r2SCAN run on Li2ClF (space group No. 166) finished: formation enthalpy = -2.5 eV per atom
r2SCAN run on Eu3Ga2P4 (space group No. 15) finished: theoretical energy band gap = 0.0 eV